Calculated properties

Q: What does B3LYP-D4/C-PCM give for the third transition state of the Y-O cleavage reaction in the aqueous etching of Y2O3 by HF (modeled with the Y(OH)F(H2O)-OY(OH)2(H2O) cluster) (3 further explicit waters, etchant at 1 mol/L, a path on which the metal first binds the new group; at this point: Y-O breaks)?
A: The Y-O bond distance (bond to the leaving group) is 2.877 angstrom and the absolute value of the imaginary frequency is 105 1/cm.

Task: estimate the r2SCAN-D4/SMD//B3LYP-D4 result for the aqueous cleavage of the Si-N bond of Si(OH)3-NHSiH3 (a cluster model of silicon nitride) by H2O2 (keeping its O-O bond) (associative attack at 1 molar etchant, with 3 more water molecules included explicitly) (remark: this method missed its lab check).
Answer: relative Gibbs energy of the pre-reactive complex (25 °C, separated reactants as zero) 12.0 kJ mol⁻¹, relative Gibbs energy of intermediate 1 (adduct, 25 °C, separated reactants = 0) 73.3 kJ mol⁻¹, ΔG(separated reactants → adduct Int2) at 25 °C 15.9 kJ mol⁻¹, Gibbs energy ΔG of the Si–N bond-breaking transition state TS3 at 25 °C referenced to infinitely separated reactants 30.3 kJ mol⁻¹ and G_rel of the product complex (25 °C, reference: infinitely separated reactants) -10.5 kJ mol⁻¹

Q: What does r²SCAN give for a freestanding 0.44-nm-thick (100)-oriented thin film of cubic cobalt disilicide [Fm-3m] (3-layer slab, Si-terminated on both sides)?
A: The electronic density of states at the Fermi energy, N(E_F) is 0.492 states/(eV atom).

Q: What does HSE give for a normal Zn-O bond near the amorphous SiO2/amorphous InGaZnO4 interface (model 2) (0.1 Å into the amorphous SiO2 from interface 1, total charge 0, reaction: Zn-O + HF → Zn-F + H-O) (remark: one path at one site in one model; an end point may not be fully relaxed; may include a change elsewhere in the stack; not checked against measurements)?
A: The activation barrier in the forward direction is 0.56 eV, the E_a,rev is 0.99 eV and the reaction energy is -0.43 eV.

Task: estimate the r2SCAN molecular dynamics result for the recoil ejection of N from the surface of clean TiN(100) surface (outermost N atom with 5 N-Ti bonds to the surface, 9.635 eV recoil along the outward surface normal, 0.71 nm² cell, 0 K, single trajectory).
Answer: maximum restoring force on the N atom 4.71 eV/Å, N height change z − z_0 at the peak restoring force 1.60 angstrom, polar emission angle as the N comes clear of the surface 0 °, kinetic energy of N parallel to the surface at the moment of escape 0.00 eV, substrate kinetic energy as the nitrogen atom escapes from the surface 0.81 eV and max. displacement in the slab as the N gets clear 0.18 angstrom

Task: estimate the HSE result for Pca2₁ ZrO2 with 3.12% Mg on cation sites, compensated by vacancies on 1.56% of O sites (zero external stress, one Zr31MgO63 SQS supercell, one domain, index 1 for the long axis and 3 for the polar axis, pointing along P relative to fluorite) (remark: not checked against measurements).
Answer: elastic tensor component C44 83 GPa, elastic tensor component C55 72 GPa and elastic tensor component C66 111 GPa

Task: estimate the transition-state theory on ωB97M-V//r2SCAN+rVV10 with a CCSD(T) cluster correction result for the reaction H* + H* → H2(g) (recombinative desorption) at the two atoms of one dimer (Si-H and Ge-H) on H-covered pseudomorphic Si0.75Ge0.25(001)-2×1 with the in-plane lattice of Si, film strain −1.0% (A = 2.36 nm² per surface cell) (remark: r2SCAN+rVV10 missed its lab check on barriers; a higher saddle may lie on the way; one random arrangement of the alloy; other bonds change too; the surface rearranged as it relaxed).
Answer: log k (base 10, s⁻¹), 400 °C -5.0, log k (base 10, s⁻¹), 600 °C -0.7, log k (base 10, s⁻¹), 800 °C 1.9 and log k (base 10, s⁻¹), 1000 °C 3.8

Q: What does HSE give for monoclinic (P21/c) Hf0.5Zr0.5O2 with Co on 9.38% of the cation sites and compensating vacancies on 4.69% of the O sites (stress-free, one quasi-random Zr15Hf14Co3O61 cell) (remark: not checked against measurements)?
A: The mean optical dielectric constant is 4.30.

Q: What does r2SCAN+rVV10 give for wurtzite-type Al0.67Sc0.33N containing Ge at 18.8% of cation sites and charge-balancing cation vacancies at 6.25% of cation sites (fully relaxed, single Al20Sc16Ge9N48 SQS)?
A: The effective number of nearest neighbors of Al is 3.9, the average bond length of Al is 1.902 angstrom, the effective number of nearest neighbors of Sc is 4.1, the average bond length of Sc is 2.089 angstrom, the effective number of nearest neighbors of Ge is 3.9 and the average bond length of Ge is 1.872 angstrom.

Task: estimate the RPBE//rev-vdW-DF2 result for the step in which adsorbed CH3 and adsorbed O react to give adsorbed CH2 and adsorbed OH on Co(0001).
Answer: E_a relative to separately adsorbed reactants 1.31 eV

Q: What does r2SCAN on PBEsol geometries give for randomly placed interstitial C atoms in Al3Sc [Pm-3m] (5.8 per 100 lattice sites)?
A: The electronic density of states at the Fermi energy, N(E_F) is 0.32 states/(eV atom).

Task: estimate the r2SCAN ΔSCF on r2SCAN+rVV10 geometries result for a C atom (bonded to H and 2 C; one of 2 alike) of intact adsorbed MgCp2 on pristine (010) facet of Pnma NiSi (smallest lattice constant b) (adsorbed at a surface density of 0.89 × 10¹⁴ per cm²) (remark: not checked against measurements; the thin slab distorts; the surface is metastable, as it has a lower form; partly dissociated, with a bond stretched by over 18%; at best metastable, as a reacted form is lower).
Answer: core-level C 1s binding-energy shift (relative to C bonded to H, 2 C and Mg in gaseous MgCp2, after adding the adsorbate-free surface's work function) -0.85 eV, initial-state part of the C 1s shift (relative to C bonded to H, 2 C and Mg in gaseous MgCp2, after adding the adsorbate-free surface's work function) 1.57 eV and final-state (screening) part of the C 1s shift (relative to C bonded to H, 2 C and Mg in gaseous MgCp2, after adding the adsorbate-free surface's work function) -2.42 eV

Task: estimate the HSE06 ΔSCF on r2SCAN+rVV10 geometries result for a surface Si atom (bonded to 3 Ge, and to C of the adsorbate; level with the adsorbate-free surface's top heavy atom) beside reacted CH2 (turned into CH3 (with H from the slab, on Si)) on Si0.5Ge0.5(100)-(2×1), with one H on each dimer atom (coverage 0.82 per nm²) (remark: one random arrangement of the alloy; other products may be lower).
Answer: E_B(Si 2p3/2) (adsorbate-free surface E_vac = 0, calibrated to one experimental line) 104.24 eV and ΔE_B(Si 2p3/2) relative to the substrate line 0.24 eV

Q: What does r2SCAN+rVV10//rev-vdW-DF2 give for the elementary step CH3C(O)O* + * → CH3CO* + O* on Ir(111) (remark: the same calculation in rev-vdW-DF2 missed its lab check)?
A: The transition-state energy relative to the adsorbed reactant is 1.41 eV.

Q: What does r²SCAN give for an O atom (neighbours Ga at 1.83 Å (which has 3 O), Zn at 1.96 Å (4 O), In at 2.02 Å (5 O); 3.1 Å from the defect) at an O vacancy (charge +1; the missing O was bonded to 1 In, 1 Ga and 1 Zn; nearest metals Ga at 1.9 Å, Zn at 2.3 Å, In at 2.5 Å, Zn at 3.2 Å and In at 3.4 Å) in amorphous InGaZnO4 (remark: a learned potential made the glass; it may ionize in a larger cell; this form is never the stable one in HSE06)?
A: The site-projected s spin magnetisation (PAW sphere) is 0.006 electrons and the p-orbital spin population in the atom's PAW sphere is 0.025 electrons.

Task: estimate the r²SCAN result for the Li-Li pair (Li(Ga)–Li(i)) in hexagonal gallium mononitride (charge -1, Cs symmetry, local vibrational mode: the 9th highest of 9 found about its light atoms, in a phonon gap) (remark: its lab check passed, but had no case like this; further local modes may be missing).
Answer: harm. freq. 359 1/cm and harmonic wavenumber (⁶Li in place of ⁷Li at both of the defect's Li) 368 cm-1

Q: What does DD-PBE0 on HSE06 geometries give for a substitutional Sn impurity at the Ti site (Sn(Ti)) in anatase (titanium(IV) oxide) (charge +1, spin 1/2, about C2v symmetry, nucleus: O with 3 Ti at 1.92 to 1.99 Å, 2.71 Å from the atom with the most spin, mean of 4 alike)?
A: The isotropic ¹⁷O HFCC is -8.35 MHz, the ¹⁷O dipolar hyperfine coupling T (A∥ = a_iso + 2T) is -8.34 MHz and the spin-up minus spin-down electron count in the atom's Voronoi cell is 0.049 electrons.

Task: estimate the PBEsol on HSE06 geometries result for the N-H pair (N(O)–H(i)) in baddeleyite-type hafnium(IV) oxide (charge +1, spin 1/2, on the O site with 3 Hf at a mean 2.08 Å, about C1 symmetry, nucleus: O with 4 Hf at 2.16 to 2.30 Å and 1 H at 2.38 Å, 2.87 Å from the atom with the most spin) (remark: this charge is never the stable one).
Answer: isotropic ¹⁷O HFCC -2.71 MHz, ¹⁷O dipolar hyperfine coupling T (A∥ = a_iso + 2T) -4.49 MHz, ¹⁷O NQCC -0.69 MHz and spin-up minus spin-down electron count in the atom's Voronoi cell 0.026 electrons

Task: estimate the PBE0-D3(BJ) result for the gas-phase reaction Al(CH3CH(CH2)CH3)2Br → AlBr + CH3CH(CH3)CH2CH2CH(CH3)CH3 (remark: not checked against measurements).
Answer: heat of reaction, ΔH, at 298 K 97.4 kJ mol⁻¹ and reaction entropy at 298 K and 1 bar 142 J/(mol K)

Task: estimate the r2SCAN+rVV10 result for Pca2₁ ZrO2 with 3.12% Ca on cation sites, compensated by vacancies on 1.56% of O sites ((111) film, +2% biaxial strain, Zr31CaO63 SQS cell, homogeneous polarization switching with polar and spacer layers interchanged) (remark: this method missed its lab check; real films switch at far lower fields).
Answer: forward-switching intrinsic E_c, from the steepest gradient of the energy–polarization path 6.1 MV/cm and E_c (intrinsic, max. path slope, backward) 5.1 MV/cm

Task: estimate the RPBE result for Cl substituting for Al at the coincidence interface of Al-terminated θ-CuAl2(001) with Ti(0001) (area per solute 1.08 nm², surface cell ratio 3:15, relative rotation 15°, residual Ti strain 0.1% / -3.6%) (remark: not checked against measurements; an idealized interface, with no sites tried inside the Ti; the partner has distorted; the interface was relaxed in a higher electronic state).
Answer: impurity segregation energy at the most favourable site with respect to a substitutional lattice site in bulk CuAl2 (negative = exothermic) -1.32 eV

Q: What does GGA-PBEsol give for the Rh vacancy on CsCl-structured RhAl(100) with Al termination (unreconstructed surface, lowest-energy termination) (remark: the same calculation in r2SCAN missed its lab check on pure metals' adatoms; may include the magnetism of the slab's underside; this ideal face wouldn't be stable in equilibrium)?
A: The migration energy barrier is 1.22 eV.

Task: estimate the rev-vdW-DF2//r2SCAN+rVV10 result for the reaction Sc(TMEDA)* + 3 F* → Sc vacancy + ScF3(TMEDA)(g) (TMEDA = tetramethylethylenediamine) at a top Sc atom (originally bonded to 5 F) on ScF3(100) at its fivefold site (1.62 nm² cell) (remark: not checked against measurements; the vacancy's form may be peculiar to r2SCAN+rVV10).
Answer: ΔE_des of the etch product 4.69 eV

Q: What does ωB97M-V//ωB97X-D3(BJ) give for the gas-phase DI process e⁻ + Ir(CO)(NO) → 2e⁻ + Ir(CO)⁺ + NO (remark: not checked against measurements; unsure, as CCSD(T) disagrees)?
A: The thermochemical reaction threshold ΔE(0 K) is 10.45 eV.